DFT results

phenacite-type Ge$_{3}$N$_{4}$
functional: DFT-PBEsol
bulk modulus: 187 GPa
measured: bulk modulus = 218 GPa (β)

vacancy-ordered double perovskite Rb$_{2}$SnBr$_{6}$ (Fm$\bar{3}$m, cubic)
functional: DFT-PBE
mean electron effective mass: 0.39 electron masses